We ran r2SCAN+rVV10//rev-vdW-DF2 on the reaction Mo((CH3)3CN)2Cl2* → Mo(CH3C(CH2)(CH3)N)((CH3)3CN)Cl2* + H* on Mo(110) precovered with 9.1 CO per nm² (periodic surface cell of 1.75 square nanometres) (remark: the same calculation in rev-vdW-DF2 missed its lab check on clean surfaces' barriers; the surface itself rearranges; the layer rearranges into a higher form than its reference, and a lower one may exist; it may split as it lands; a ligand has nearly left the adsorbed molecule) and found that its activation energy (E$_{a}$) relative to the adsorbed reactant state is 0.93 eV. We ran rev-vdW-DF2 on the reaction Ru(dmpd)2* → Ru(CH3C(CH)CHC(CH2)CH3)(dmpd)* + H* on Ru(0001) precovered with 10.1 H per nm² (1.59 nm² cell, dmpd: 2,4-dimethylpentadienyl) (remark: this method missed its lab check on clean surfaces' barriers; the search may have missed a lower arrangement of the layer) and found that its activation energy (E$_{a}$) relative to the adsorbed reactant state is 0.32 eV and its transition-state energy relative to that on the clean surface, both referenced to the gas phase is 0.40 eV. We ran rev-vdW-DF2 on the reaction IrCp(CO)2* → IrCp(CO)* + CO* on Ir(211) precovered with 7.7 O per nm² (periodic surface cell of 1.82 square nanometres) (remark: this method missed its lab check on clean surfaces' barriers; an adsorbed state may be short-lived) and found that its activation energy (E$_{a}$) relative to the adsorbed reactant state is 0.03 eV. We ran RPBE//rev-vdW-DF2 on Si–hfac bond cleavage on Rh(100) (SiOC(CF$_{3}$)(CHC(CF$_{3}$)(O))* → hfac* + Si*) (hfac: hexafluoroacetylacetonate) (remark: the barrier may be too low, as DFT didn't follow the whole path) and found that its activation energy (E$_{a}$) relative to the adsorbed reactant state is 0.71 eV. When the reaction SiIN(C(CH$_{3}$)(NCH$_{3}$))(CH$_{3}$)* → SiN(C(CH$_{3}$)(NCH$_{3}$))(CH$_{3}$)* + I* on Ni/Si-terminated NiSi(010) (axes b < a < c) is calculated with r2SCAN+rVV10//rev-vdW-DF2 (remark: the same calculation in rev-vdW-DF2 missed its lab check), the activation energy (E$_{a}$) relative to the adsorbed reactant state is 0.03 eV. We ran rev-vdW-DF2 on the reaction Hf(CH3O)(MeCp)2(NH3)* → Hf(CH3O)(MeCp)2* + NH3* on Hf/N-terminated HfN(100) (remark: this method missed its lab check) and found that its activation energy (E$_{a}$) relative to the adsorbed reactant state is 1.12 eV. We ran RPBE//rev-vdW-DF2 on the reaction Al(CH2CHCH2)Cl2* → Al(CH2CHCH2)Cl* + Cl* on Al-terminated NiAl(100) and found that its activation energy (E$_{a}$) relative to the adsorbed reactant state is 0.08 eV and its saddle-point energy with respect to the gaseous reactant is -1.85 eV.